DFT results

| formula | space group | functional | σ_abs/V for a small spherical nanoparticle in water at λ = 400–700 nm [μm²/μm³] | σ_abs/V for a small spherical nanoparticle in water at λ = 700–1350 nm [μm²/μm³] |
|---|---|---|---|---|
| Sc-Hf-Au compound Sc3HfAu4 | R-3m | r2SCAN | 24 | 9.6 |
| Ca-Mg-Ir compound CaMgIr4 | F-43m | r2SCAN | 7.9 | 2.8 |
| Ca3Bi2Sb (calcium bismuth antimonide) | P6_3/mcm | r²SCAN+rVV10 | 17 | 0.59 |
| Ca2Pd4GeAs3 | P-4m2 | r2SCAN | 32 | 5.2 |
| Ti3MoB4 (titanium molybdenum boride) | Pm | r2SCAN | 12 | 4.8 |
| Li4CeCu3F12 (lithium cerium copper fluoride) | Im-3 | r²SCAN+U | 0.24 | 0.03 |
| BaAu2GaGe (barium gold gallium germanide) | P4/nmm | r2SCAN | 22 | 6.5 |
| Mg-Rh-Ga compound Mg3Rh2Ga3 | Cmcm | r2SCAN | 16 | 4.8 |
| MnFeB | Cmcm | r2SCAN | 15 | 4.4 |
| TiNb3V8 | P3m1 | r2SCAN | 9.8 | 3.1 |
| Ni4Au2Ge7 (nickel gold germanide) | C2/m | r2SCAN | 12 | 3.8 |
| CaAu2AlSi | I-4m2 | r2SCAN | 21 | 5.7 |
| YZr2InN (yttrium zirconium indium nitride) | P4/mmm | r2SCAN | 13 | 5.1 |
| Sc-Au-Zn compound Sc2AuZn16 | R3m | r2SCAN | 10 | 5.1 |
| Ba-Cu-Ga compound BaCu5Ga2 | Immm | r2SCAN | 26 | 3.1 |
| Pd4Cu3Te (palladium copper telluride) | Fmmm | r2SCAN | 19 | 4.6 |
| α-CeAl3 | P63/mmc | r2SCAN | 14 | 4.0 |
| Mg3Pt12Sb (magnesium platinum antimonide) | P4/mmm | r2SCAN | 12 | 3.7 |
| Ba2Pd6GeB | R-3m | r2SCAN | 21 | 8.8 |
| Mg2NiCu5 | P4/mmm | r2SCAN | 26 | 3.1 |
| Ag5Al7 | Amm2 | r2SCAN | 8.9 | 1.9 |
| La2Pt2SbP | P3m1 | r2SCAN | 13 | 5.4 |
| TmPtIn | P-62m | r2SCAN | 16 | 7.5 |
| Li2PaPt2 | R-3m | r2SCAN | 15 | 5.8 |